## monoclinic HfO2 [P21/c], nearest-neighbor Ba_Hf–Ba_Hf pair, charge -1, spin 1/2, about C1 symmetry, nucleus: Ba with 10 O at 2.32 to 3.31 Å, part of the defect, 2.45 Å from the atom with the most spin
PBEsol on HSE06 geometries results
remark: this charge is never the stable one
e²qQ/h of ¹³⁷Ba: -108 MHz
net spin within the atom's Voronoi cell: 0.025 electrons